DFT results

Sc3Ga2Al3P8 (space group Cmm2), biaxially strained by -1.6% in the (001) plane / r2SCAN meta-GGA / E_strained − E_unstrained 3.757 meV per atom / mean biaxial stress (tension positive) -1.632 GPa